Calculated properties

We ran HSE12+SOC on Sc3GeS2 (space group Immm) and found that its calculated energy gap is 0.00 eV.

When CrNi4 (space group I4/m) is calculated with DFT-LDA, the calculated energy gap is 0.00 eV.